DFT results

formula  symmetry  system  theory  remark  result
a-InGaZnO₄ at a low density of 4.75 g/cm³  -  O atom (bonded to 2 In and 1 Ga; 3.57 Å from the defect) at interstitial H (charge +1; as a hydroxyl; nearest metals In at 2.5 Å, In at 2.6 Å, In at 2.7 Å, Zn at 2.9 Å and Ga at 3.2 Å)  r2SCAN  not checked against measurements; a learned potential made the glass; without the cell's charged background, about 0.2 eV higher per unit of positive charge; with the core hole its sign may differ  initial-state O 1s core-level shift (CLS) from the mean O binding energy in the defect-free film 0.45 eV; initial-state oxygen 1s core-electron binding energy minus that of the same atom without the defect 0.28 eV
gas-phase dissociative electron attachment e⁻ + GaMe(OSiMe3) → GaMe + OSiMe3⁻  -  -  PBE0-D3(BJ)//ωB97X-D3(BJ)  not checked against measurements  thermochemical reaction threshold ΔE(0 K) 0.30 eV
ZrO₂ in space group Pca2₁ (No. 29)  -  film orientation (001), biaxial strain +3%, domain state: single, tensor axes: 1 = long axis, 3 = P direction from the fluorite reference  r2SCAN  not checked against measurements  piezoelectric modulus e33 -2.54 C/m²; piezoelectric modulus e31 -4.39 C/m²; piezoelectric modulus e32 -2.59 C/m²; piezoelectric modulus e15 -0.84 C/m²; piezoelectric modulus e24 0.35 C/m²
low quartz (SiO₂)  -  Cu at an interstitial site neighboring a C substitutional on Si, ground-state structure at each charge state q  DD-r2SCAN  the supercell may bias an open shell's anisotropy; not checked against measurements  lowest of the three principal elastic dipole components, charge +2, Fermi level pinned to the VBM (positive = lattice dilation) -9.8 eV; P_2 (principal elastic dipole components ordered P_1 ≤ P_2 ≤ P_3, positive = expansive), q = +2, E_F = E_VBM -5.9 eV; elastic dipole tensor, max. principal value (q = +2, E_F at VBM, > 0 for expansion) 6.9 eV
zinc-blende AlAs  F-43m  Sb substitutional on Al, q = +2, without phonon-carrier scattering  PBEsol (partly with r2SCAN force constants) + T-matrix and Boltzmann transport  the same calculation in r2SCAN missed its lab check on dopants that give free carriers; the defect's scattering is probably a little low; from a small supercell, whose images affect the defect strongly  lattice thermal conductivity κ_L (300 K, 1e17 defects/cm³) 70.4 W/(m K); lattice thermal conductivity at room temperature for a defect concentration of 1 × 10¹⁸ cm⁻³ 68.7 W/(m K); phonon thermal conductivity at room temperature and a defect density of 1 × 10¹⁹ cm⁻³ 57.3 W/(m K); 300 K lattice thermal conductivity at a defect density of 1E20 cm-3 29.6 W/(m K); κ_L at room temperature with 1 × 10²¹ defects/cm³ 10.9 W/(m K)
O₂ on an amorphous HfO₂ film surface with [OH] = 6.7 nm⁻²  -  0.84 intact molecules per nm²  r2SCAN+rVV10  one small patch, and a learned potential made the glass  shortest O-Hf bond length between adsorbate and surface 2.95 Å; largest change in O–O bond distance upon adsorption 0.001 Å
hydroxylated α-Al2O3(0001), with 15.3 bridging OH per nm²  -  reaction (O)2AlCl* + H2O → (O)2Al(OH)* + HCl (co-reactant's ligand exchange; following O-H* + AlCl3 → O-AlCl2* + HCl and then O-H* + O-AlCl2* → (O)2AlCl* + HCl; the grafted Al is bonded to two O and one OH of the surface), 1.37 nm² cell  transition-state theory on HSE06-D3(BJ)//r2SCAN+rVV10  r2SCAN+rVV10 missed its lab check on barriers; the products lie above the transition state; the saddle may be that of another motion  log k (base 10, s⁻¹) referenced to the adsorbed state, T = 300 °C 7.7; log k (base 10, s⁻¹) referenced to the adsorbed state, T = 400 °C 8.4
gas-phase reaction BiCl2(OiPr) → BiCl2 + OiPr  -  -  ωB97M(2)//PBE0-D3(BJ)  not checked against measurements  enthalpy of bond dissociation at 298 K 272.2 kJ/mol